DFT results

Compound, Case, Functional, Result
isolated system of one neutral silicon atom and one neutral potassium atom, "lowest electronic state found, positive if the K end is positive", scalar-relativistic r2SCAN, permanent dipole moment (PDM) at R = 1 Å 4.45 D; permanent dipole moment (PDM) at R = 1.1 Å 4.76 D; permanent dipole moment (PDM) at R = 1.2 Å 5.10 D; permanent dipole moment (PDM) at R = 1.3 Å 5.44 D; permanent dipole moment (PDM) at R = 1.4 Å 5.74 D; permanent dipole moment (PDM) at R = 1.5 Å 5.98 D
gaseous HfCl4(AsH3), -, PBE0-D3(BJ), electric dipole moment 3.97 D; energy of the highest-lying occupied molecular orbital -8.47 eV; calculated ε_LUMO − ε_HOMO 6.49 eV; ZPE 76.0 kJ/mol; S°_298 458 J/(mol K); harmonic frequency of the strongest IR band 375 cm-1
gaseous TaCl4(OPh), name: tetrachloro(phenoxo)tantalum, ωB97M-V without VV10//ωB97X-D3(BJ), electric dipole moment 3.72 D
gaseous Hf2(hmds)2(NMe2)4Cl2, "from the crystal with space group C2/c, 2 formula units per primitive cell", rev-vdW-DF2, electric dipole moment 0.00 D; average Hf–Cl bond length 2.642 Å; average Hf–N bond length 2.040 Å
gaseous Zn(NEtMe)2, -, PBE0-D3(BJ), electric dipole moment 0.23 D; energy of the highest-lying occupied molecular orbital -5.64 eV; calculated ε_LUMO − ε_HOMO 5.38 eV; ZPE 575.3 kJ/mol; S°_298 479 J/(mol K); harmonic frequency of the strongest IR band 2951 cm-1
gaseous NiBr(NH2), name: amidobromonickel, ωB97M-V without VV10//ωB97X-D3(BJ), electric dipole moment 3.65 D
gaseous Hf(HCOO)Cl3, -, ωB97X-D3(BJ), electric dipole moment 3.30 D
isolated system of one neutral hydrogen atom and one neutral sulfur atom, "lowest electronic state found, positive if the S end is positive", scalar-relativistic r2SCAN, permanent dipole moment (PDM) at R = 0.25 Å -0.47 D; permanent dipole moment (PDM) at R = 0.3 Å -0.42 D; permanent dipole moment (PDM) at R = 0.35 Å -0.43 D; permanent dipole moment (PDM) at R = 0.4 Å -0.48 D; permanent dipole moment (PDM) at R = 0.45 Å -0.55 D; permanent dipole moment (PDM) at R = 0.5 Å -0.61 D
gaseous GeBr2, name: dibromogermylene, ωB97M-V without VV10//ωB97X-D3(BJ), electric dipole moment 2.04 D
gaseous Ge(NMe2)2, -, PBE0-D3(BJ), electric dipole moment 1.11 D; energy of the highest-lying occupied molecular orbital -5.83 eV; calculated ε_LUMO − ε_HOMO 4.82 eV; ZPE 431.3 kJ/mol; S°_298 408 J/(mol K); harmonic frequency of the strongest IR band 2980 cm-1
gaseous GaH(NEtMe), name: (ethylmethylamido)hydridogallium, ωB97M-V without VV10//ωB97X-D3(BJ), electric dipole moment 0.96 D
gaseous H3PO4, name: phosphoric acid, ωB97M-V without VV10//ωB97X-D3(BJ), electric dipole moment 0.46 D; static electronic polarizability (αxx + αyy + αzz)/3 5.62 Å3
gaseous RhH2Cl(PF3)2, -, ωB97X-D3(BJ), electric dipole moment 3.42 D
gaseous W(C2H4)(CO)5, -, PBE0-D3(BJ), electric dipole moment 2.72 D; energy of the highest-lying occupied molecular orbital -6.60 eV; calculated ε_LUMO − ε_HOMO 4.92 eV; ZPE 252.7 kJ/mol; S°_298 503 J/(mol K); harmonic frequency of the strongest IR band 2077 cm-1
isolated system of one neutral zirconium atom and one neutral rhodium atom, "lowest electronic state found, positive if the Rh end is positive", scalar-relativistic r2SCAN, permanent dipole moment (PDM) at R = 0.7 Å -4.38 D; permanent dipole moment (PDM) at R = 0.8 Å -3.21 D; permanent dipole moment (PDM) at R = 0.9 Å -3.42 D; permanent dipole moment (PDM) at R = 1 Å -3.67 D; permanent dipole moment (PDM) at R = 1.1 Å -3.72 D; permanent dipole moment (PDM) at R = 1.2 Å -3.43 D
gaseous SiCl(OiPr)3, -, PBE0-D3(BJ), electric dipole moment 0.22 D; energy of the highest-lying occupied molecular orbital -8.32 eV; calculated ε_LUMO − ε_HOMO 8.11 eV; ZPE 787.4 kJ/mol; S°_298 584 J/(mol K); harmonic frequency of the strongest IR band 1099 cm-1